Calculated properties

With AM05, we obtain for NaC in Fm-3m (remark: doubtful: it includes the strain energy of another functional's geometry) a total-energy difference E − E_I41/acd of 2374 meV atom⁻¹.